DFT results

When the reaction Ru(EtCp)2 → C14H17Ru* + H* (by C-H scission; Ru(EtCp)2 = bis(ethylcyclopentadienyl)ruthenium) at a full inhibitor layer of p-toluidine (bound by toluidine → C7H8N* + ½ H2; 4.0 per nm²) on bare copper(111) (1.48 nm² cell, gas at 10 Pa) is calculated with transition-state theory on rev-vdW-DF2//r2SCAN+rVV10 (remark: not checked against measurements; with estimated vibrations), the Arrhenius parameter Ea for the rate constant from the adsorbed state at 250 °C is 2.49 eV, the log10[k(250 °C)/s⁻¹] for the adsorbed precursor state reacting is -10.1, the log10 of the backward rate constant (s⁻¹) at 250 °C is 7.6 and the log10 of the reactive sticking probability at 250 °C is -24.0. We ran r2SCAN+rVV10 on the reaction [C11H19O2]* + Ru(EtCp)2 → EtCp* + [C11H19O2]Ru(EtCp)* (Ru(EtCp)2 = bis(ethylcyclopentadienyl)ruthenium) at a full inhibitor layer of 2,2,6,6-tetramethyl-3,5-heptanedione (enol) (bound by Hthd → C11H19O2* + ½ H2; 1.7 per nm²) on pristine (100) surface of TiN (1.78 nm² cell) (remark: not checked against measurements; from a constrained structure, not a true saddle; its electronic state is in doubt) and found that its apparent activation energy relative to the separated reactants is 5.60 eV and its reaction barrier from the adsorbed state is 6.32 eV. When the reaction C8H17S* + H* → OctSH at a full inhibitor layer of 1-octanethiol (bound by OctSH + OH* → C8H17S* + H2O; 4.2 per nm²) on non-crystalline HfO2 with 6.7 surface OH groups per square nanometer (1.19 nm² cell) is calculated with transition-state theory on rev-vdW-DF2//r2SCAN+rVV10 (remark: r2SCAN+rVV10 missed its lab check on layers' densities and losses; one patch of a glass that a learned potential made; the loss may only thin the layer), the log10 of the site-normalized net reaction rate in s⁻¹ at 150 °C, with competing channels neglected is 4.5, the log10 of the site-normalized net reaction rate in s⁻¹ at 250 °C, with competing channels neglected is 7.5, the log10 of the site-normalized net reaction rate in s⁻¹ at 350 °C, with competing channels neglected is 9.2 and the log10 of the site-normalized net reaction rate in s⁻¹ at 450 °C, with competing channels neglected is 10.0. We ran transition-state theory on r2SCAN+rVV10 on the reaction [C6H5N]H* + Ru(EtCp)2 → [C6H5N]Ru(EtCp)* + EtCpH (Ru(EtCp)2 = bis(ethylcyclopentadienyl)ruthenium) at a full inhibitor layer of aniline (bound by aniline → C6H6N* + ½ H2; 3.9 per nm²) on Mo(110) with a (2×1) overlayer of 0.5 ML O in threefold hollow sites (1.82 nm² cell, gas at 10 Pa) (remark: not checked against measurements; from a constrained structure, not a true saddle; with estimated vibrations) and found that its log₁₀ of the Arrhenius prefactor for the surface reaction starting from the adsorbed state, in s⁻¹, at 250 °C is 13.5 and its log10[k(250 °C)/s⁻¹] for the adsorbed precursor state reacting is -42.8. When the reaction MoCl5 → MoCl4* + Cl* at a full inhibitor layer of 3-hexyne (bound by hexyne → C6H9* + ½ H2; 3.2 per nm²) on bare cubic TaN(100), distorted (1.54 nm² cell) is calculated with optB88-vdW//r2SCAN+rVV10 (remark: not checked against measurements; from a constrained structure, not a true saddle; its electronic state is in doubt; the adsorbed precursor is ionized, so this holds only at about one per cell; the ideal slab's distortion is peculiar to this cell; the inhibitors move aside, over an unknown barrier; the top may be a constrained point on the way into the layer), the reaction barrier from the adsorbed state is 1.90 eV. When the reaction [C8H18O3P]H* + HfCl4 → [C8H18O3P]HfCl3* + HCl at a full inhibitor layer of octylphosphonic acid (bound by OctPO3H2 → PC8H18O3* + ½ H2; 5.4 per nm²) on bare W(110) (1.48 nm² cell, gas at 10 Pa) is calculated with transition-state theory on rev-vdW-DF2//r2SCAN+rVV10 (remark: not checked against measurements; from a constrained structure, not a true saddle; with estimated vibrations), the log10[k(250 °C)/s⁻¹] for the adsorbed precursor state reacting is -32.6. We ran rev-vdW-DF2//r2SCAN+rVV10 on the reaction Zr(NMe2)4 → Zr(NMe2)4* (between the inhibitors; Zr(NMe2)4 = tetrakis(dimethylamido)zirconium) at a full inhibitor layer of butanethiol (bound by BuSH + OH* → C4H9S* + H2O; 3.0 per nm²), less one molecule per cell, on hydroxylated monoclinic ZrO2 (-111) surface with a bridging OH density of 4.5 nm⁻² (1.33 nm² cell) (remark: not checked against measurements) and found that its E(adsorbed products) − E(separated reactants) is -1.44 eV. We ran transition-state theory on optB88-vdW//r2SCAN+rVV10 on the reaction MoO2Cl2 → MoOCl2* + O* at a full inhibitor layer of butanethiol (bound by BuSH → C4H9S* + ½ H2; 7.0 per nm²) on bare rhodium(111) (0.99 nm² cell, gas at 10 Pa) (remark: not checked against measurements; an inhibitor lifts off the surface, over an unknown barrier; from a constrained structure, not a true saddle; includes a rearrangement of the surface; its electronic state is in doubt; r2SCAN+rVV10's magnetism here may be an artefact; the inhibitors move aside, over an unknown barrier; with estimated vibrations) and found that its log10[k(400 °C)/s⁻¹] for the adsorbed precursor state reacting is -28.3. We ran r2SCAN+rVV10 on the reaction Ru(tmm)(CO)3 → C7H5O3Ru* + H* (by C-H scission; Ru(tmm)(CO)3 = tricarbonyl(trimethylenemethane)ruthenium) at a full inhibitor layer of (dimethylamino)trimethylsilane (bound by SiMe3(NMe2) → SiC5H14N* + ½ H2; 1.9 per nm²) on bare iridium(111) (1.59 nm² cell) (remark: the inhibitors move aside, over an unknown barrier) and found that its d(C–H) of the reacting pair at the TS is 1.39 angstrom, its d(H–Ir) of the reacting pair at the TS is 1.65 angstrom and its d(C–Ir) of the reacting pair at the TS is 2.15 angstrom. When the reaction Hf(MeCp)2Me(OMe) → Hf(MeCp)2(OMe)* + Me* (Hf(MeCp)2Me(OMe) = methoxo(methyl)bis(methylcyclopentadienyl)hafnium) on bare NiAl(110) (0.92 nm² cell) is calculated with rev-vdW-DF2//r2SCAN+rVV10 (remark: r2SCAN+rVV10 missed its lab check on barriers), the reaction barrier from the adsorbed state is 1.30 eV and the apparent activation energy relative to the separated reactants is 0.25 eV. When tetrakis(dimethylamido)hafnium adsorbed on a full inhibitor layer of aniline (bound by aniline → C6H6N* + ½ H2; 4.0 per nm²) on Ru(0001) with a (2×2) overlayer of 0.25 ML O in hcp hollow sites (1.76 nm² cell, gas at 10 Pa) is calculated with transition-state theory on optB88-vdW//r2SCAN+rVV10 (remark: not checked against measurements; with estimated vibrations), the base-10 logarithm of the equilibrium fractional coverage of the intact adsorbate at 250 °C, without reactions is -7.6. We ran transition-state theory on rev-vdW-DF2//r2SCAN+rVV10 on HfCl4 adsorbed on a full inhibitor layer of butylphosphonic acid (bound by BuPO3H2 → PC4H10O3* + H*; 2.8 per nm²) on wurtzite-type CoO(0001) surface with a bridging OH coverage of 5.7 nm⁻² (model of the native oxide of Co) (1.40 nm² cell, gas at 10 Pa) (remark: not checked against measurements; it binds more strongly between the inhibitors; this method nearly closes the oxide's gap; with estimated vibrations) and found that its base-10 logarithm of the equilibrium fractional coverage of the intact adsorbate at 250 °C, without reactions is -1.5. We ran r2SCAN+rVV10 on the reaction O-H* + Hf(OtBu)4 → O-Hf(OtBu)3* + tBuOH (Hf(OtBu)4 = tetrakis(tert-butoxo)hafnium) on NH2/OH/NH-terminated amorphous Si2N2O (1.7, 3.4 and 3.4 groups/nm², respectively) (1.18 nm² cell) (remark: this method missed its lab check on barriers; a lower, reacted state exists; crowded by its periodic images; its edge-sharing tetrahedra may be unusually reactive; one patch of a glass that a learned potential made; the slab has a lower form) and found that its reaction barrier from the adsorbed state is 0.34 eV. When tetrakis(dimethylamido)hafnium adsorbed on a full inhibitor layer of ethanol (bound by EtOH → C2H5O* + H*; 5.1 per nm²) on bare C54-phase TiSi2(001) (1.57 nm² cell) is calculated with r2SCAN+rVV10 (remark: the slab has a lower form), the smallest separation between an Hf atom of the molecule and an H atom of an inhibitor is 3.30 angstrom, the Hf height of the precursor above the pristine layer's top heavy atom is 3.8 angstrom and the net Bader charge on the adsorbed molecule is 0.01 e. We ran r2SCAN+rVV10 on the reaction Mo(CO)2(NO)* + H2 → Mo(CO)(NO)(H2)* + CO on amorphous SiO2 with 4.1 OH per nm², carrying the product of O-H* + Mo(MeCp)(CO)2(NO) → O-Mo(CO)2(NO)* + MeCpH (1.45 nm² cell) (remark: one patch of a glass that a learned potential made; the slab has a lower form) and found that its r(Mo–H) for the bond formed, product structure is 1.74 angstrom. When the reaction HfCp2Cl2 → Hf(C5H5)Cl2* + C5H5* (with further changes of bonds; HfCp2Cl2 = dichlorobis(cyclopentadienyl)hafnium) on disordered RuO2 layer on Ru(0001), with 3.8 OH per nm² (a model of ruthenium's native oxide) (1.57 nm² cell, gas at 10 Pa) is calculated with transition-state theory on rev-vdW-DF2//r2SCAN+rVV10 (remark: this method missed its lab check on sticking probabilities; a lower path may exist; includes a rearrangement of the surface; its electronic state is in doubt; one patch of a glass that a learned potential made; other bonds change too; the product can fall back, so it assumes a further step that takes 1 s; with estimated vibrations), the log10 of the site-normalized net reaction rate in s⁻¹ at 150 °C, with competing channels neglected is 1.0, the log10 of the site-normalized net reaction rate in s⁻¹ at 250 °C, with competing channels neglected is -1.9, the log10 of the site-normalized net reaction rate in s⁻¹ at 350 °C, with competing channels neglected is -3.9 and the log10 of the site-normalized net reaction rate in s⁻¹ at 450 °C, with competing channels neglected is -5.4.